DFT results

With PW91, we obtain for Ca3SbN (space group Pm-3m) (+2% uniaxial strain along [110]) an energy relative to the unstrained structure of 3.063 meV per atom and a uniaxial stress σ (positive in tension) of 2.215 GPa.